Ta5Si3 (Fmmm) by WC -> mean density of states in a window of roughly ±0.4 eV centred on EF 0.371 states/eV per atom
MgSc3Se8Y3 (R-3m) by mBEEF -> mean density of states in a window of roughly ±0.4 eV centred on EF 0.299 states/eV per atom
Cr8GaTa3 (P3m1), neutral vacant Ta site (Va_Ta) (next to 12 Cr, 3 Ga and 1 Ta), supercell size: 36 atoms by HSEsol -> mean density of states in a window of roughly ±0.4 eV centred on EF 0.604 states/eV per atom
Nb2Si2Ti (P4/mbm), Si-site Al (Al_Si), sublattice concentration 1/12 by r²SCAN+SOC -> mean density of states in a window of roughly ±0.4 eV centred on EF 0.305 states/eV per atom
As2Ni2U (Cmme), Ni-site Zn (Zn_Ni) (5-fold site), sublattice concentration 1/12 by r²SCAN -> mean density of states in a window of roughly ±0.4 eV centred on EF 0.773 states/eV per atom, spin polarization P close to the Fermi level 48.37 %, net spin magnetic moment per cell 15.91 Bohr magnetons, maximum local spin moment 2.518 Bohr magnetons
Cl2Nb3S16Te6W9 (P3), near configuration by r²SCAN -> mean density of states in a window of roughly ±0.4 eV centred on EF 0.266 states/eV per atom
Bi2NiO8Pt (P2/m), Bi-site Zr (Zr_Bi), sublattice concentration 1/4 by LDA+U -> mean density of states in a window of roughly ±0.4 eV centred on EF 0.363 states/eV per atom, spin polarization P close to the Fermi level 5.80 %, net spin magnetic moment per cell 4.104 Bohr magnetons, maximum local spin moment 1.722 Bohr magnetons
S2Ta (R-3m) by r²SCAN -> mean density of states in a window of roughly ±0.4 eV centred on EF 0.437 states/eV per atom
Ag6Al6Ca (C2/m), neutral vacant Al site (Va_Al) (site 2 of 2), supercell size: 26 atoms by r²SCAN+SOC -> mean density of states in a window of roughly ±0.4 eV centred on EF 0.293 states/eV per atom
Pd2SnTe3Se3 (Cm), neutral Se vacancy (next to 2 Pd and 1 Sn), 27-atom cell by HSE06 -> mean density of states in a window of roughly ±0.4 eV centred on EF 0.363 states/eV per atom
TiMoSi2C4 (P3m1), neutral C-on-Si antisite (site 2 of 2), 32-atom cell by HSE06 -> mean density of states in a window of roughly ±0.4 eV centred on EF 0.228 states/eV per atom
Mn2Si2Y (I4/mmm), Si-site Ga (Ga_Si), 25% Ga substitution by HSE06 -> mean density of states in a window of roughly ±0.4 eV centred on EF 0.428 states/eV per atom, spin polarization P close to the Fermi level -11.90 %, net spin magnetic moment per cell 13.95 Bohr magnetons, maximum local spin moment 3.567 Bohr magnetons
CoH6K2Mg (P-3), neutral H interstitial (H_i), supercell size: 30 atoms by PBEsol -> mean density of states in a window of roughly ±0.4 eV centred on EF 0.201 states/eV per atom
Ag5In3 (Cmmm) by HSE06 -> mean density of states in a window of roughly ±0.4 eV centred on EF 0.272 states/eV per atom
La8SiBi5 (I-4), neutral Bi vacancy (site 1 of 2), 28-atom cell by r²SCAN+D3(BJ)-ATM -> mean density of states in a window of roughly ±0.4 eV centred on EF 0.957 states/eV per atom
CGaHf3 (Cmcm), Hf-site Mn (Mn_Hf) (14-fold site), 16.7% Mn substitution by r²SCAN -> mean density of states in a window of roughly ±0.4 eV centred on EF 0.477 states/eV per atom, spin polarization P close to the Fermi level -15.09 %, net spin magnetic moment per cell 2.454 Bohr magnetons, maximum local spin moment 3.175 Bohr magnetons